HgCd3SeSTe2 (P3m1) | r2SCAN+D3(BJ) (remark: doubtful: it includes the strain energy of another functional's geometry) | energy of formation: -0.52 eV/atom